First-principles data

## rhombohedral U<sub>3</sub>Na<sub>4</sub>S<sub>8</sub> in #166
r2SCAN+rVV10 results
nearest neighbours (Na–S): 2.65 Å
nearest neighbours (U–S): 2.70 Å

## tetragonal CoYLa<sub>2</sub>Ca in #123
r2SCAN results
absorption of a small sphere in water (400 to 700 nm): 20 μm²/μm³
absorption of a small sphere in water (700 to 1350 nm): 6.5 μm²/μm³

## tetragonal Ta<sub>2</sub>EuO<sub>6</sub> in #123
r2SCAN+U results
mean spins with what they induce (Eu): 6.99 μB

## monoclinic InEuGe<sub>2</sub>O<sub>7</sub> in #5
r2SCAN results
electron density of states mass: 7.6 m_e
effective density of conduction states at 300 K: 5.3e+20 per cm³
distance to the next conduction band of its spin: 2.66 eV
distance to the conduction bottom of the other spin: 2.62 eV
hole mass: 6.9 m_e
hole density of states mass: 7.1 m_e

## monoclinic Zr<sub>4</sub>PTe<sub>4</sub> in #12
r2SCAN+rVV10 results
formation energy: -1.24 eV/atom

## PdAg2Zn in P4/mmm
r2SCAN results
shear modulus: 46.3 GPa
Young's modulus: 124 GPa
Poisson ratio: 0.34
density: 10.3 g/cm³
hydrostatic bulk modulus: 128 GPa
universal anisotropy index: 0.83

## MgMoPoO6 in P21212
r2SCAN+rVV10 results
electron effective mass: 1.60 m_e

## tetragonal BiAu<sub>2</sub>Pd<sub>9</sub> in #123
r2SCAN results
remark: metallic, and in good metals electrons carry most of the heat
bulk over shear modulus: 4.08
longitudinal sound speed: 4.03 km/s
transverse sound speed: 1.73 km/s
mean sound speed: 1.96 km/s
Debye temperature: 231 K
minimum lattice thermal conductivity: 0.66 W/(m K)

## monoclinic Ru<sub>3</sub>Sc<sub>2</sub>Si<sub>4</sub> in #15
r2SCAN results
mean Bader basin volume (Sc): 10.4 Å³
mean Bader basin volume (Ru): 18.7 Å³
mean Bader basin volume (Si): 13.8 Å³

## monoclinic RaTl<sub>2</sub>Br<sub>8</sub> in #12
HSE06 results
calculated least direct gap: 2.44 eV
calculated band gap with spin-orbit coupling: 2.34 eV
calculated least direct gap with spin-orbit coupling: 2.34 eV

## Li2SrBr4 in C2/m
r2SCAN+rVV10 results
distance to the next valence band: 0.17 eV

## rhombohedral Al<sub>5</sub>Y<sub>9</sub>S<sub>21</sub> in #146
r2SCAN results
bulk over shear modulus: 1.77
longitudinal sound speed: 5.67 km/s
transverse sound speed: 3.22 km/s
mean sound speed: 3.58 km/s
Debye temperature: 386 K
minimum lattice thermal conductivity: 0.88 W/(m K)

## rhombohedral CeTlTeS in #160
r2SCAN+rVV10 results
field gradient Vzz (Tl): -3.83 ×10²¹ V/m²
field gradient's asymmetry (Tl): 0.00
field gradient Vzz (Te): 5.63 ×10²¹ V/m²
field gradient's asymmetry (Te): 0.00
field gradient Vzz (S): 0.76 ×10²¹ V/m²
field gradient's asymmetry (S): 0.00

## monoclinic AgBS<sub>2</sub> in #15
r2SCAN+rVV10 shifted to the HSE06 gap results
refractive index at 589 nm (along b): 2.43
refractive index at 589 nm (at 20° from c): 2.56
refractive index at 589 nm (at 10° from a): 2.62

## monoclinic In<sub>2</sub>K<sub>3</sub>RbBr<sub>6</sub> in #12
r2SCAN+rVV10 results
electron density of states mass: 0.65 m_e
effective density of conduction states at 300 K: 1.3e+19 per cm³
distance to the next conduction band: 0.12 eV
hole mass: 5.3 m_e
hole density of states mass: 7.5 m_e
effective density of valence states at 300 K: 5.2e+20 per cm³

## tetragonal ThCs<sub>2</sub>I<sub>5</sub>Cl in #107
r2SCAN+rVV10 results
electron effective mass: 1.60 m_e

## triclinic Sn<sub>2</sub>Te<sub>3</sub> in #2
r2SCAN+rVV10 results
bulk over shear modulus: 1.74
longitudinal sound speed: 2.24 km/s
transverse sound speed: 1.28 km/s
mean sound speed: 1.42 km/s
Debye temperature: 131 K
minimum lattice thermal conductivity: 0.26 W/(m K)

## trigonal ZnMg<sub>2</sub>F<sub>6</sub> in #164
r2SCAN results
electron density of states mass: 0.55 m_e
effective density of conduction states at 300 K: 1e+19 per cm³
distance to the next conduction band: 1.95 eV
hole density of states mass: 36 m_e
effective density of valence states at 300 K: 5.5e+21 per cm³
distance to the next valence band: 0.00 eV

## cubic PdRhFeMg in #216
r2SCAN results
interband ε2 (3 eV): 17
interband ε2 (5 eV): 5.8

## monoclinic PtYCa<sub>2</sub>O<sub>6</sub> in #14
r2SCAN results
volume: 12.8 Å³/atom

## rhombohedral Al<sub>8</sub>Fe<sub>9</sub>Hf<sub>2</sub> in #166
r2SCAN results
nearest neighbours (Fe–Fe): 2.43 Å
nearest neighbours (Fe–Al): 2.49 Å
nearest neighbours (Hf–Fe): 2.90 Å

## tetragonal Al<sub>2</sub>Mo<sub>5</sub>Ti in #115
r2SCAN results
elastic constant (C11): 418 GPa
elastic constant (C12): 114 GPa
elastic constant (C13): 119 GPa
elastic constant (C33): 394 GPa
elastic constant (C44): 95.9 GPa
elastic constant (C66): 96.7 GPa

## Rb2CaCe2S6 in C2/m
r2SCAN with spin–orbit coupling results
valence spin splitting: 0.00 meV
valence spin splitting coefficient α: 0.00 eV Å
conduction spin splitting: 0.00 meV
conduction spin splitting coefficient α: 0.00 eV Å

## La3Ru2Ga7 in Cmmm
r2SCAN results
mean interband ε2 from 800 to 2500 nm: 26

## trigonal MoInZnF<sub>6</sub> in #149
r2SCAN+U results
volume: 17.1 Å³/atom

## monoclinic Ru<sub>2</sub>I<sub>3</sub>Br<sub>3</sub> in #6
r2SCAN+rVV10 results
plasma frequency: 0.38 eV
rms Fermi velocity: 1.13 ×10⁵ m/s
resistivity times mean free path: 467 ×10⁻¹⁶ Ω m²
lowest plasma frequency: 0.34 eV
highest plasma frequency: 0.40 eV
resistivity times mean free path along best axis: 385 ×10⁻¹⁶ Ω m²

## monoclinic PaTmBa<sub>2</sub>S<sub>6</sub> in #14
r2SCAN+rVV10 results
volume: 27.1 Å³/atom

## tetragonal Pt<sub>4</sub>Rh<sub>4</sub>Ru in #139
r2SCAN results
states at the Fermi level: 1.38 per eV per atom

## monoclinic RuO<sub>2</sub> (ruthenia) in #12
r2SCAN results
elastic constant (C44): 80.0 GPa
elastic constant (C55): 52.5 GPa
elastic constant (C66): 109 GPa
elastic constant (C15): -49.5 GPa
elastic constant (C25): -27.0 GPa
elastic constant (C35): -6.8 GPa

## trigonal Mn<sub>2</sub>Ac<sub>3</sub>NaO<sub>9</sub> in #164
r2SCAN+U shifted to the HSE06 gap results
onset of direct absorption at 1 per μm: 4.38 eV
calculated onset above band gap: 0.42 eV
onset of direct absorption at 10 per μm: 4.49 eV
direct absorption at 589 nm: 0.00 per μm
efficiency of an ideal solar cell 0.5 μm thick by direct absorption: 0.0 %

## triclinic C<sub>13</sub>H<sub>16</sub>N<sub>2</sub>O<sub>3</sub> in #2
r2SCAN+rVV10 shifted to the HSE06 gap results
refractive index at long wavelengths: 1.79
electronic permittivity: 3.19
refractive index at 589 nm: 1.84
birefringence at long wavelengths: 0.356
birefringence at 589 nm: 0.418
Abbe number: 19

## Sc3IrO in Cmcm
r2SCAN results
reflectance (450 nm): 35 %
reflectance (550 nm): 45 %
reflectance (633 nm): 48 %
reflectance (650 nm): 49 %